DFT results

Crystal & Space group & Functional & Result \\
\hline
KCuCl3 & Pnma & r2SCAN+U & computed band gap 1.07 eV \\
Al2WO6 & P-31m & r2SCAN, from the elastic constants & longitudinal sound speed of a polycrystal 8.87 km/s; shear sound speed of a polycrystal 5.32 km/s; Debye temperature from the elastic constants 829 K \\
BaYNiO4 & P2_1/m, no. 11 & r2SCAN+U & density 5.94 g/cm³; energy above competing phases 141 meV/atom \\
MnGeS3 & P2_1, no. 4 & r2SCAN+rVV10 & net magnetic moment 0.00 μB per atom \\